Computed values

Within r2SCAN+rVV10, Sn2Mg3KSb3O15 (P-3, #147) is found to have a theoretical band gap of 3.23 eV.

Within HSEsol, CuP15 (P21, #4) is found to have a volume of 22.6 Å³ per atom.

Ti2PaLaN4 (Pmmn, #59) was studied in r2SCAN meta-GGA, where its volume equals 13.2 Å³ per atom.

Within HSE06 hybrid DFT, InGaTeSe (Pnma) is found to have a theoretical band gap of 1.49 eV.

Within r2SCAN meta-GGA, H in an interstitial position (H_i) in Mo5TaN9 (Cm, #8) (remark: in a cell of 30 atoms) is found to have a binding energy of one added H atom of 1.12 eV and a volume that one added H atom takes up of 1.3 Å³.

Within r2SCAN meta-GGA, N in an interstitial position (N_i) in GaCu2Ti3 (Fd-3m, #227) (remark: in a cell of 24 atoms) is found to have a binding energy of one added N atom of 4.80 eV and a volume that one added N atom takes up of -0.3 Å³.

Within r2SCAN+rVV10, the (4-3-11) surface of RbBa6SrBi3Te3 (R3) is found to have a surface energy of 0.56 J/m².

Pd15Se2 (P4mm, #99) was studied in r2SCAN meta-GGA, where its density equals 10.61 g/cm³, its energy above competing phases equals 25 meV/atom, its cohesive energy equals 3.99 eV/atom and its states at Fermi level equals 1.05 per eV per atom.

Within r2SCAN meta-GGA, Zr2CeN4 (Pnma, #62) is found to have a density of 6.91 g/cm³, an energy above competing phases of 36 meV/atom and a cohesive energy of 6.65 eV/atom.

The (011) surface of Bi4Sr9Ba3Br12 (Pmmm, #47) was studied in r2SCAN meta-GGA, where its surface energy equals 0.38 J/m².

Within r2SCANh, InZnAsTe (R3m, #160) is found to have a net moment of 0.00 μB per atom.

Within HSE06 hybrid DFT, SrAl2C2 (Amm2) is found to have a theoretical least direct gap of 2.00 eV and a theoretical band gap with spin-orbit coupling of 2.00 eV.

Within r2SCAN meta-GGA, Zn2PbBa4Ge3O14 (P21, #4) (element: O) is found to have an energy of a vacancy of O in a face of 1.34 eV.

Within r2SCAN meta-GGA, the (110) surface of CaF2 (P42/mnm, #136) is found to have a surface energy of 0.55 J/m². When CaF2 (phase not stated) is measured, the surface energy is 0.45 J/m² (78 K).

Within r2SCAN meta-GGA, Sn2Zr (I4/mcm, #140) is found to have a volume of 26.9 Å³ per atom.

VO2F (Cmcm, #63) was studied in HSE06 hybrid DFT, where its theoretical band gap equals 2.84 eV.

TcPt4 (R-3m) (no spin) was studied in r2SCAN meta-GGA, where its density equals 19.37 g/cm³, its cohesive energy equals 5.84 eV/atom and its states at Fermi level equals 1.37 per eV per atom.

Within r2SCAN meta-GGA, Ni2SiTe (R3m, #160) is found to have a shear modulus of 38 GPa and a Young's modulus of 98 GPa.

Within r2SCAN meta-GGA, Ba5W4O15 (P63/mmc) is found to have a volume of 14.1 Å³ per atom.

The (10-11) surface of Pd3Te2 (R32, #155) was studied in r2SCAN meta-GGA, where its work function equals 4.72 eV.

Within r2SCAN meta-GGA, Al8Th3La (P6/mmm, #191) is found to have a shear modulus of 59 GPa and a Young's modulus of 144 GPa.

Within G0W0 with the Bethe-Salpeter equation (from r2SCAN), TiLaSbO6 (P2/m, #10) is found to have a theoretical optical gap by G0W0 and the Bethe-Salpeter equation of 4.14 eV, an energy of the lowest direct exciton by G0W0 and the Bethe-Salpeter equation of 4.18 eV and a theoretical binding energy of the exciton that the optical gap counts of 0.31 eV.

Within r2SCAN+rVV10, Na2Zn7Sn2As8 (P-4m2) is found to have a volume of 22.0 Å³ per atom.

2H-SiC (P63mc) was studied in r2SCAN meta-GGA, where its shear modulus equals 201 GPa and its Young's modulus equals 466 GPa. In experiments on SiC (hexagonal, P63mc), the Young's modulus is 400 GPa (single crystal, whisker). In experiments on SiC (phase not stated), the shear modulus is 170 GPa (ceramic, sintered plate, average of nine points, ultrasonic pulse-echo).